| compound | symmetry | method | result |
|---|---|---|---|
| orthorhombic Tl₅Pr₃ | Cmcm, #63 | r2SCAN | single-crystal elastic constant C11 87.7 GPa; single-crystal elastic constant C12 43.4 GPa; single-crystal elastic constant C13 43.4 GPa; single-crystal elastic constant C22 90.6 GPa; single-crystal elastic constant C23 32.9 GPa; single-crystal elastic constant C33 91.6 GPa |
| tetragonal Ni₂CaAsP | I4mm, #107 | r2SCAN | single-crystal elastic constant C11 216 GPa; single-crystal elastic constant C12 38.5 GPa; single-crystal elastic constant C13 66.9 GPa; single-crystal elastic constant C33 163 GPa; single-crystal elastic constant C44 72.6 GPa; single-crystal elastic constant C66 40.5 GPa |
| Nb6CoAs2 | P-62m | r2SCAN | single-crystal elastic constant C11 316 GPa; single-crystal elastic constant C12 159 GPa; single-crystal elastic constant C13 135 GPa; single-crystal elastic constant C33 297 GPa; single-crystal elastic constant C44 79.2 GPa |
| monoclinic SnGaZr₂ | P2₁/m, #11 | r2SCAN | single-crystal elastic constant C44 114 GPa; single-crystal elastic constant C55 52.9 GPa; single-crystal elastic constant C66 50.1 GPa; single-crystal elastic constant C15 -24.7 GPa; single-crystal elastic constant C25 14.5 GPa; single-crystal elastic constant C35 -6.2 GPa |
| hexagonal Sr₃BO₃P | P6₃/mmc, #194 | r2SCAN | single-crystal elastic constant C11 146 GPa; single-crystal elastic constant C12 38.4 GPa; single-crystal elastic constant C13 29.9 GPa; single-crystal elastic constant C33 82.1 GPa; single-crystal elastic constant C44 33.8 GPa |
| triclinic MoW | P1̄, #2 | r2SCAN | single-crystal elastic constant C44 163 GPa; single-crystal elastic constant C55 135 GPa; single-crystal elastic constant C66 146 GPa; single-crystal elastic constant C14 1.0 GPa; single-crystal elastic constant C15 0.0 GPa; single-crystal elastic constant C16 26.5 GPa |
| orthorhombic ZnRh₃Mg₃ | Cmmm, #65 | r2SCAN | single-crystal elastic constant C44 51.1 GPa; single-crystal elastic constant C55 57.9 GPa; single-crystal elastic constant C66 41.1 GPa |
| Ba3SrAg4 | Pm | r2SCAN | single-crystal elastic constant C46 -0.2 GPa |
| orthorhombic SnIr₄Mg₃ | Pmmm, #47 | r2SCAN | single-crystal elastic constant C44 71.3 GPa; single-crystal elastic constant C55 116 GPa; single-crystal elastic constant C66 112 GPa |
| triclinic CsGaUO₁₀P₂ | P1̄, #2 | r2SCAN | single-crystal elastic constant C44 19.3 GPa; single-crystal elastic constant C55 17.8 GPa; single-crystal elastic constant C66 13.5 GPa; single-crystal elastic constant C14 -1.4 GPa; single-crystal elastic constant C15 -1.4 GPa; single-crystal elastic constant C16 -0.4 GPa |
| orthorhombic Zn₄Pt₂LaCa | Amm2, #38 | r2SCAN | single-crystal elastic constant C11 84.6 GPa; single-crystal elastic constant C12 91.4 GPa; single-crystal elastic constant C13 32.3 GPa; single-crystal elastic constant C22 128 GPa; single-crystal elastic constant C23 58.5 GPa; single-crystal elastic constant C33 108 GPa |
| tetragonal GaPd₈ | I4/mmm, #139 | r2SCAN | single-crystal elastic constant C11 264 GPa; single-crystal elastic constant C12 117 GPa; single-crystal elastic constant C13 169 GPa; single-crystal elastic constant C33 213 GPa; single-crystal elastic constant C44 71.3 GPa; single-crystal elastic constant C66 18.9 GPa |